With MACE-MPA-0 (machine-learned potential), we obtain for BaSbAsO6 in P-31m, #162 a G_VRH of 45.46 GPa, a Young's modulus (Voigt–Reuss–Hill average) of 116.7 GPa, a C11 of 210.2 GPa, a C12 of 87.18 GPa, a C13 of 39.58 GPa and a C33 of 113.5 GPa.